DFT results

ZnMgO2 (Pmc2_1), Er substituting for Mg (ErMg), ordered alloy
functional: DD-RSH-CAM
distance between Er and its nearest neighbor O in the +1 charge state: 2.11 Å
magnitude of the Er displacement from its lattice site for defect charge +1: 0.08 Å